1. hexagonal ordered Hf₀.₅Zr₀.₅C (P-6m2): WC (remark: doubtful: it includes the strain energy of another functional's geometry) energy relative to the P63/mmc order 5.548 meV/atom
2. trigonal ScNbN₂ (P-3m1): BLYP (remark: doubtful: it includes the strain energy of another functional's geometry) energy relative to the P63/mmc order 169.9 meV/atom